First-principles data

stannite-type Cu2HgGeTe4; r²SCAN+rVV10; calculated density: 6.71 g/cc; energy relative to the most stable decomposition products: 1 meV atom⁻¹; cohesive energy: 3.01 eV per atom; vs measured: density 6.743 g/cm³ (tetragonal, calculated from X-ray cell)
Hf6In2N [Fm-3m]; r2SCAN; calculated density: 12.45 g/cc; energy relative to the most stable decomposition products: 71 meV atom⁻¹; cohesive energy: 5.85 eV per atom; electronic DOS g(EF): 0.99 per eV per atom
CuP3O9 [P212121]; r²SCAN+U; calculated density: 3.28 g/cc; energy relative to the most stable decomposition products: 59 meV atom⁻¹
Cs4MgI6 [Im-3m]; r²SCAN+rVV10; calculated density: 3.57 g/cc; energy relative to the most stable decomposition products: 87 meV atom⁻¹; cohesive energy: 2.81 eV per atom
h-YInO3; r²SCAN+rVV10; calculated density: 6.02 g/cc; energy relative to the most stable decomposition products: 4 meV atom⁻¹; cohesive energy: 6.02 eV per atom
PbGeS3 [P21/c]; r²SCAN+rVV10; calculated density: 5.02 g/cc; energy relative to the most stable decomposition products: -14 meV atom⁻¹; cohesive energy: 3.82 eV per atom; vs measured: density 5.05 g/cm³ (monoclinic)
HfPtSi [Pnma]; r2SCAN; calculated density: 13.90 g/cc; energy relative to the most stable decomposition products: -97 meV atom⁻¹; cohesive energy: 6.73 eV per atom; electronic DOS g(EF): 0.07 per eV per atom
Y7In3N2 [I4/mmm]; r2SCAN; calculated density: 5.69 g/cc; energy relative to the most stable decomposition products: 35 meV atom⁻¹; cohesive energy: 4.85 eV per atom; electronic DOS g(EF): 0.18 per eV per atom
BaGa2As2O7 [R32]; r2SCAN; calculated density: 4.31 g/cc; energy relative to the most stable decomposition products: 0 meV atom⁻¹; cohesive energy: 4.80 eV per atom
Ni5Pd4 [I4/mmm]; r2SCAN; calculated density: 10.49 g/cc; energy relative to the most stable decomposition products: 31 meV atom⁻¹; cohesive energy: 4.39 eV per atom; electronic DOS g(EF): 1.12 per eV per atom
CoSnGe [F-43m]; r2SCAN; calculated density: 8.13 g/cc; energy relative to the most stable decomposition products: 145 meV atom⁻¹; cohesive energy: 3.88 eV per atom; electronic DOS g(EF): 0.48 per eV per atom
HfZr2C3 [P-3m1]; r2SCAN; calculated density: 8.54 g/cc; energy relative to the most stable decomposition products: 3 meV atom⁻¹; electronic DOS g(EF): 0.13 per eV per atom
SrCa3O4 [Cmmm]; PBEsol; calculated density: 3.93 g/cc; energy relative to the most stable decomposition products: 27 meV atom⁻¹
ordered chalcopyrite ZnSnP2; r²SCAN+rVV10; calculated density: 4.57 g/cc; energy relative to the most stable decomposition products: -31 meV atom⁻¹; cohesive energy: 3.32 eV per atom; vs measured: density 4.53 g/cm³ (chalcopyrite, from lattice constants)
Ta4BeAl [P4/mcc]; r2SCAN; calculated density: 13.22 g/cc; energy relative to the most stable decomposition products: 1 meV atom⁻¹; cohesive energy: 6.78 eV per atom; electronic DOS g(EF): 0.47 per eV per atom
Sr2N [R-3m]; optB86b-vdW; calculated density: 3.64 g/cc; energy relative to the most stable decomposition products: -88 meV atom⁻¹; electronic DOS g(EF): 0.33 per eV per atom; vs measured: density 3.547 g/cm³ (X-ray)
AgScSe2 [P3m1]; r2SCAN; calculated density: 5.41 g/cc; energy relative to the most stable decomposition products: 21 meV atom⁻¹; cohesive energy: 4.25 eV per atom; vs measured: AgScSe2 (orthorhombic, AgErSe2 type, P212121): density 5.33 g/cm³ (X-ray density)
BiNiSe [F-43m]; r²SCAN+rVV10; calculated density: 9.13 g/cc; energy relative to the most stable decomposition products: 294 meV atom⁻¹; cohesive energy: 3.34 eV per atom; electronic DOS g(EF): 0.32 per eV per atom
Na2ZnRhO4 [P2/m]; r2SCAN; calculated density: 5.40 g/cc; energy relative to the most stable decomposition products: 16 meV atom⁻¹; cohesive energy: 4.00 eV per atom
Bi(N3)3 [P-1]; r²SCAN+rVV10; calculated density: 4.14 g/cc; energy relative to the most stable decomposition products: 567 meV atom⁻¹; cohesive energy: 4.05 eV per atom
Ga4BiAs3 [P-43m]; r²SCAN+rVV10; calculated density: 6.02 g/cc; energy relative to the most stable decomposition products: 57 meV atom⁻¹; cohesive energy: 3.26 eV per atom; electronic DOS g(EF): 0.00 per eV per atom
Cu3TaTe2S2 [Cmm2]; r2SCAN; calculated density: 6.09 g/cc; energy relative to the most stable decomposition products: 5 meV atom⁻¹; cohesive energy: 4.28 eV per atom
KOsF6 [R-3]; r2SCAN; calculated density: 4.87 g/cc; energy relative to the most stable decomposition products: -151 meV atom⁻¹; cohesive energy: 4.19 eV per atom
Bi2WO6 [Aea2]; HSE06; calculated density: 9.12 g/cc; vs measured: Bi2WO6 (Pca21): density 9.5 g/cm³
V8O [P42/mnm]; r2SCAN; calculated density: 6.31 g/cc; energy relative to the most stable decomposition products: -32 meV atom⁻¹; cohesive energy: 4.99 eV per atom; electronic DOS g(EF): 0.80 per eV per atom
ZrO2 [P42/nmc]; r²SCAN+rVV10; calculated density: 6.09 g/cc; energy relative to the most stable decomposition products: 20 meV atom⁻¹; cohesive energy: 7.67 eV per atom; vs measured: density 6.1 g/cm³ (tetragonal, high-temperature form); ZrO2 (phase not stated): cohesive energy 7.7 eV per atom (heat of atomization, solid oxide)
Pd4Al3Ge [R3]; r2SCAN; calculated density: 8.25 g/cc; energy relative to the most stable decomposition products: 24 meV atom⁻¹; cohesive energy: 4.66 eV per atom; electronic DOS g(EF): 0.20 per eV per atom
Ba3Hf2O7 [I4/mmm]; r²SCAN+rVV10; calculated density: 7.78 g/cc; energy relative to the most stable decomposition products: -1 meV atom⁻¹; cohesive energy: 6.92 eV per atom
Pd2InTe [P-6m2]; r2SCAN; calculated density: 9.13 g/cc; energy relative to the most stable decomposition products: 31 meV atom⁻¹; cohesive energy: 3.68 eV per atom; electronic DOS g(EF): 0.50 per eV per atom
ZnTe [F-43m]; r2SCAN; calculated density: 5.61 g/cc; energy relative to the most stable decomposition products: -402 meV atom⁻¹; cohesive energy: 2.44 eV per atom; vs measured: density 5.636 g/cm³ (300 K), cohesive energy 109 kcal/mol
InSb3Te6 [P21/m]; r²SCAN+rVV10; calculated density: 6.20 g/cc; energy relative to the most stable decomposition products: 21 meV atom⁻¹; cohesive energy: 2.79 eV per atom
FeSi2 [Cmce]; r2SCAN; calculated density: 5.08 g/cc; energy relative to the most stable decomposition products: -100 meV atom⁻¹; cohesive energy: 4.95 eV per atom; vs measured: density 4.93 g/cm³ (β, 300 K)